crystal	symmetry	case	method	remark	result	lab value
CaMnF6	C2/m	(100) surface, 3.9 Å film	HSEsol	doubtful: the result may have an error that comes from the set-up or the analysis	largest spin moment on one atom 2.592 μB	-
Cr₂O₃	No. 71	-	PBEsol+SOC	not the ground state	largest spin moment on one atom 2.824 μB; largest orbital moment on one atom, in size 0.034 μB	Cr2O3 (R-3c): ordered moment = 2.76 μB (for Cr, extrapolated to 0 K)
HfO₄V	No. 12	(100) surface, 6.0 Å thick layer	r2SCAN	-	largest spin moment on one atom 0.804 μB	-
NNi₈	No. 225	(111) surface, 12.3 Å thick layer	HSE06	-	largest spin moment on one atom 0.981 μB	-
BaCuO₇Si₂Sr	No. 4	-	AM05+U	-	largest spin moment on one atom 0.771 μB	-
ErAu2In	Fm-3m	(110) surface, 4.9 Å film	r2SCAN	-	largest spin moment on one atom 2.621 μB	-
Ca₃CrN₃	No. 63	(001) surface, 12.5 Å thick layer	HSE06	-	largest spin moment on one atom 0.878 μB	-
Ga₂MnS₂Se₂	No. 1	-	PBEsol	-	largest spin moment on one atom 4.102 μB	-
CuNiO₂	-	slab model of the (100) surface, thickness: approx. 7 Å, indexing: ordered cell, substitution: Ag for outermost Cu	HSE06	doubtful	largest spin moment on one atom 1.416 μB	-
CrH₆K₂Na	No. 225	(110) surface, 11.4 Å thick layer	GAM	-	largest spin moment on one atom 3.135 μB	-
F₆Mn₂Sn	No. 162	(112̄0) surface, 11.1 Å thick layer	r²SCAN+rVV10	-	largest spin moment on one atom 4.386 μB	-
KLi6IrO6	R-3m	-	HSE06	-	largest spin moment on one atom 1.258 μB	-
CsFeGaF6	P312	-	PBEsol	-	largest spin moment on one atom 3.529 μB	-
CrKSeTe	No. 160	(112̄0) surface, 7.9 Å thick layer	r²SCAN+rVV10	-	largest spin moment on one atom 3.303 μB	-
FeNZr₃	No. 63	cobalt on the iron site, 1 out of 6	GAM	doubtful	largest spin moment on one atom 1.681 μB	-
BaCrF₈Sr₂	No. 2	(110) surface, 7.1 Å thick layer	HISS	-	largest spin moment on one atom 3.310 μB	-
CuF₄Sr	No. 140	-	LMBJ	-	largest spin moment on one atom 0.869 μB	-
BiClMnS₂	No. 62	-	PBEsol	not the ground state	largest spin moment on one atom 4.305 μB	-
Li₂Na₂NpO₅	No. 8	(010) surface, 6.7 Å thick layer	HSE06	-	largest spin moment on one atom 1.021 μB	-
orthorhombic F₃Gd	-	(010) surface, 7.0 Å thick layer	HSE06	-	largest spin moment on one atom 6.845 μB	-
CrGaMgS₄	No. 74	neutral chromium monovacancy, 28-atom supercell	r2SCAN	-	largest spin moment on one atom 2.873 μB	-
GdS2	P21/c	(001) surface, 11.6 Å film	HSE06	-	largest spin moment on one atom 7.014 μB	-
Mg2SiO4	Cmc21	Nb substituting for Si, 1 in 6	HSE06	doubtful	largest spin moment on one atom 0.470 μB	-
AuCl₂Cs₄H	No. 10	selenium on the chlorine site (site 1 of 2), 1 out of 8	TASK	doubtful: differences from other cells or methods may come from unequal k-meshes, smearings or other settings	largest spin moment on one atom 0.527 μB	-
CrMo₂W	No. 216	(110) surface, 8.7 Å thick layer	LDA	-	largest spin moment on one atom 0.908 μB	-
HfO₂	No. 137	tungsten on the hafnium site, 1 out of 16	HSE06	doubtful: two programs disagree under PBEsol	largest spin moment on one atom 1.149 μB	-
Cl₃Cr	-	atomically thin sheet	LDA	-	largest spin moment on one atom 2.767 μB	-
KPO2H2	C2/c	neutral H vacancy, 24-atom cell	HLE17	doubtful: the result may have an error that comes from the set-up or the analysis	largest spin moment on one atom 0.247 μB	-
MnO₆Pd₂	No. 162	-	rVV10	-	largest spin moment on one atom 2.537 μB	-
GdLa₂O₃	-	slab model of the (101̄0) surface, thickness: approx. 9 Å, indexing: ordered cell, substitution: Y for outermost La	HSEsol	-	largest spin moment on one atom 6.987 μB	-
SrRuOsO6	P312	(11-20) surface, 10.5 Å film	PBEsol	doubtful	largest spin moment on one atom 0.588 μB	-
Cs₄O₄Ru	No. 12	-	r2SCAN	-	largest spin moment on one atom 1.135 μB	-